ordered InP₀.₅Sb₀.₅ (space group P3m1), neutral point defect Sb_P, pure-element reservoirs, 36-atom supercell | DFT (r2SCAN) | formation energy 0.1 eV
Bi₂GeSb₂Te₇ (space group P3̄m1), neutral point defect Va_Te (next to 6 Bi), pure-element reservoirs, 36-atom supercell | SevenNet-l3i5 (machine-learned potential) (remark: doubtful: it includes the strain energy of another functional's geometry) | formation energy 1.1 eV
Cd₄Hg₂SSe₅ (space group P3m1), neutral point defect Va_Cd (site 4 of 4), pure-element reservoirs, 36-atom supercell | PET-OMat-S (machine-learned potential) | formation energy 3.0 eV
Ga₂In₂Se₃Te (space group P3m1), neutral point defect Va_In (next to 1 Ga and 3 Te), pure-element reservoirs, 32-atom supercell | MACE-MPA-0+D3(BJ) (machine-learned potential) | formation energy 1.2 eV
Al₆AsP₃Sb₂ (space group C2), neutral point defect P_Sb, pure-element reservoirs, 36-atom supercell | PET-OMAD-S (machine-learned potential) | formation energy -1.0 eV
Al₂CoNi (space group P4/mmm), neutral point defect Va_Ni, pure-element reservoirs, 32-atom supercell | MACE-MPA-0 (machine-learned potential) | formation energy 1.2 eV
HfO2 (space group Pbca), neutral O interstitial, 24-atom cell, O-rich | SevenNet-0 (machine-learned potential) | formation energy 1.3 eV
ordered Hf₀.₅Zr₀.₅C (space group R3̄m), neutral point defect Zr_Hf, pure-element reservoirs, 28-atom supercell | PET-MAD-S 1.6 (machine-learned potential) | formation energy 0.1 eV
CGe₅Si₂ (space group P3m1), neutral point defect Va_C, pure-element reservoirs, 32-atom supercell | DFT (PBE) (remark: doubtful: it includes the strain energy of another functional's geometry) | formation energy -2.1 eV
MoS₂TaTe₂ (space group P6̄m2), neutral point defect Va_Te, pure-element reservoirs, 24-atom supercell | PET-OMat-S (machine-learned potential) (remark: doubtful: it includes the strain energy of another functional's geometry) | formation energy 0.7 eV
BeLaOSb (space group P4/nmm), neutral point defect Beᵢ, pure-element reservoirs, 32-atom supercell | DFT (PBE) | formation energy 1.9 eV
C₂MoTi (space group R3̄m), neutral point defect Mo_Ti, pure-element reservoirs, 28-atom supercell | DFT (PBE) | formation energy 2.3 eV
Ag₃Pd (space group Pm3̄m), neutral point defect Va_Ag, Ag-rich environment, 32 atoms per supercell | PET-OMAD-S (machine-learned potential) | formation energy 1.3 eV
Na₂Se₅Si₂ (space group Cmcm), neutral point defect Va_Si (site 1 of 2), pure-element reservoirs, 36-atom supercell | PW91 (remark: doubtful: it includes the strain energy of another functional's geometry) | formation energy 2.8 eV
Ge7Si (space group Cmm2), neutral Ge vacancy (site 4 of 5), 32-atom cell, Ge-rich | optB88-vdW (remark: doubtful: it includes the strain energy of another functional's geometry) | formation energy 1.5 eV
fcc copper, neutral point defect Va_Cu, pure-element reservoirs, 27-atom supercell | DFT (PBEsol) | formation energy 1.1 eV [experiment: Cu (Fm-3m): vacancy formation energy 1.17 eV (formation entropy assumed 1.5k, dilatometry and X-ray diffraction)]
ordered W₀.₅Mo₀.₅N (space group P3m1), neutral point defect Mo_W, +1% biaxial (0001) strain, 36-atom supercell, elemental reference states | PET-OMAD-S (machine-learned potential) | formation energy -0.4 eV
H₃ISr₂ (space group P3̄m1), neutral point defect Va_H (12-fold site), pure-element reservoirs, 24-atom supercell | DFT (r2SCAN) | formation energy 1.0 eV
Hf5S9Se (space group P3m1), neutral S vacancy (site 8 of 9), 45-atom cell, from the pure elements | rev-vdW-DF2 | formation energy 4.5 eV
molybdenum digermanide (space group Pnma), neutral point defect Va_Mo, Mo-rich environment, 24 atoms per supercell | DFT (PBE) | formation energy 2.4 eV
ordered Hg₀.₅Zn₀.₅S (space group R3m), neutral point defect Oᵢ, pure-element reservoirs, 28-atom supercell | WC (remark: doubtful: it includes the strain energy of another functional's geometry) | formation energy -0.3 eV
As₂CaPd₂ (space group I4/mmm), neutral point defect Va_Pd, pure-element reservoirs, 25-atom supercell | optB88-vdW | formation energy 0.4 eV
calcite-type gallium orthoborate (space group R3̄c), neutral point defect Va_O, pure-element reservoirs, 40-atom supercell | LAK (remark: doubtful: it includes the strain energy of another functional's geometry) | formation energy 6.5 eV
Cd₃SeTe₂ (space group P3m1), neutral point defect Va_Te (site 2 of 4), pure-element reservoirs, 36-atom supercell | DFT (PBEsol) (remark: doubtful) | formation energy 2.5 eV
Ba₂Cu₂LaO₈Ta (space group P4/mmm), neutral point defect Va_O (next to 2 Ta), pure-element reservoirs, 28-atom supercell | MACE-MPA-0 (machine-learned potential) | formation energy 4.2 eV
CoO₂Pt delafossite, neutral point defect Va_Co, pure-element reservoirs, 28-atom supercell | DFT (PBE) (remark: doubtful: it includes the strain energy of another functional's geometry) | formation energy 2.2 eV
ordered W₀.₅Mo₀.₅Te₂ (space group P3̄m1), neutral point defect W_Te (site 2 of 4), pure-element reservoirs, 36-atom supercell | vdW-DF-cx (remark: doubtful: it includes the strain energy of another functional's geometry) | formation energy 4.2 eV
ordered W₀.₅Mo₀.₅Se₂ (space group P6̄m2), neutral point defect Va_Se (next to 3 Mo), pure-element reservoirs, 24-atom supercell | DFT-LDA (remark: doubtful: it includes the strain energy of another functional's geometry) | formation energy 3.2 eV
Li3N (space group P6/mmm), neutral N vacancy, 32-atom cell, Li-rich | DFT (PBEsol) | formation energy 1.0 eV
ordered Sn₀.₇₅Si₀.₂₅C (space group P4̄3m), neutral point defect Si_Sn, pure-element reservoirs, 32-atom supercell | MACE-MPA-0 (machine-learned potential) | formation energy -1.4 eV
SnSi4C5 (space group R3m), neutral C vacancy (site 2 of 5), 30-atom cell, from the pure elements | PET-OMAD-S (machine-learned potential) | formation energy 3.7 eV
NTiW (space group P31m), neutral point defect W_Ti, pure-element reservoirs, 27-atom supercell | SevenNet-l3i5 (machine-learned potential) | formation energy 1.6 eV